silicon carbide (No. 216), substitutional V on the Si site at a perfect screw dislocation, Burgers vector 1/2⟨110⟩, line along ⟨110⟩, core structure: glide set, reconstructed with a double period, one defect per 12.3 Å of line
functional: r2SCAN
d_min(V–X) in bulk, X = any neighboring atom, charge state +1: 1.92 angstrom
Löwdin partial charge of V in the bulk for the +1 charge state: 1.18 e